Computed values

MACE-MPA-0 (machine-learned potential) run on rhombohedral C₃OTi₄ (space group R3̄m, No. 166), (112̄0) surface plane, 7.6 Å film finished: E_surf = 3.17 J/m2
PBEsol run on tetragonal O₄OsRb₂ (space group I4̄2m, No. 121), (101) surface plane, 10.2 Å film finished: E_surf = 0.11 J/m2
LDA run on rhombohedral Ag₈Cu (space group R3̄, No. 148), (0001) surface plane, 6.9 Å film (remark: doubtful: it includes the strain energy of another functional's geometry) finished: E_surf = 1.13 J/m2
PBEsol run on tetragonal CoIrTa₄ (space group P4/mcc, No. 124), (101) surface plane, 7.8 Å film finished: E_surf = 2.92 J/m2
EAM (force field) run on rhombohedral Mg₃Zr₂ (space group R3̄m, No. 166), (101̄1) surface plane, 11.0 Å film finished: E_surf = 0.98 J/m2
HSE06 run on tetragonal BaPt₂Zn₄ (space group P4₂/mnm, No. 136), (100) surface plane, 7.9 Å film (remark: doubtful: it includes the strain energy of another functional's geometry) finished: E_surf = 1.07 J/m2
HSE06 run on tetragonal MgRh₃V₂ (space group P4/mmm, No. 123), (110) surface plane, 8.0 Å film (remark: doubtful: it includes the strain energy of another functional's geometry) finished: E_surf = 1.99 J/m2
HSE06 run on FeNbGe2 (space group P4/nmm), (100) surface, 5.4 Å film (remark: doubtful: it includes the strain energy of another functional's geometry) finished: E_surf = 2.14 J/m2
PBEsol run on tetragonal ordered PbS₀.₂Se₀.₄Te₀.₄ (space group I4mm, No. 107), (110) surface plane, 8.8 Å film finished: E_surf = 0.28 J/m2
HSE06 run on orthorhombic CrV₁₁ (space group Cmmm, No. 65), (010) surface plane, 6.3 Å film (remark: doubtful: it includes the strain energy of another functional's geometry) finished: E_surf = 2.73 J/m2
SevenNet-l3i5 (machine-learned potential) run on Ga2AsBi (space group I-42d), (110) surface, 14.9 Å film finished: E_surf = 0.39 J/m2
r2SCAN run on monoclinic InPt₂Y (space group P2₁/m, No. 11), (010) surface plane, 10.9 Å film finished: E_surf = 1.42 J/m2
HSE06 run on tetragonal Al₂CoNi₂ (space group I4/mmm, No. 139), (001) surface plane, 7.2 Å film (remark: doubtful: it includes the strain energy of another functional's geometry) finished: E_surf = 2.22 J/m2
LDA run on monoclinic F₂Fe (space group C2/m, No. 12), (100) surface plane, 7.7 Å film (remark: not the ground state; doubtful: it includes the strain energy of another functional's geometry) finished: E_surf = 0.58 J/m2
PBEsol run on orthorhombic AlPt₂ (space group Pnma, No. 62), (100) surface plane, 5.4 Å film (remark: doubtful: this method may have relaxed the cell to another structure than the given one) finished: E_surf = 2.14 J/m2
HSE06 run on trigonal Ag₂Mg₃Rh (space group P3̄m1, No. 164), (101̄0) surface plane, 3.9 Å film (remark: doubtful: it includes the strain energy of another functional's geometry) finished: E_surf = 1.01 J/m2